DFT results

Crystal	Case	Functional	Mean Born effective charge of Zr [e]	Mean Born effective charge of O [e]
o-ZrO₂ (Pca2₁, polar)	(001) film at +1% biaxial strain	r2SCAN+rVV10	5.37	-2.69